DFT results

amorphous HfO2 with 6.7 OH per nm², C atom (bonded to 3 H and N; one of 2 alike) of intact adsorbed SiH3(NMe2), coverage 0.84 per nm² / PBEsol ΔSCF on r2SCAN+rVV10 geometries (remark: not checked against measurements; one small patch, and a learned potential made the glass) / core-level C 1s binding-energy shift (relative to C bonded to 3 H and N in gaseous SiH3(NMe2)) -1.15 eV
α-cristobalite SiO<sub>2</sub>(101) with 4.9 Q³ silanols/nm², C atom (in C4H13N2Zr; bonded to 3 H and N; C-N 1.45 Å; one of 3 alike) of the adsorbed product of the step O-Zr(NMe2)3* → O-ZrH(NMe2)2* + MeN=CH2 (earlier: Zr(NMe2)4 binds at O-H and loses NMe2 as HNMe2), coverage 0.61 per nm² / r2SCAN ΔSCF on r2SCAN+rVV10 geometries (remark: not checked against measurements; the product may have lower forms) / core-level C 1s binding-energy shift (relative to C bonded to 3 H and N in gaseous Zr(NMe2)4, a mean over 8 such atoms) -0.01 eV / initial-state part of the C 1s shift (relative to C bonded to 3 H and N in gaseous Zr(NMe2)4, a mean over 8 such atoms) 0.42 eV / final-state (screening) part of the C 1s shift (relative to C bonded to 3 H and N in gaseous Zr(NMe2)4, a mean over 8 such atoms) -0.43 eV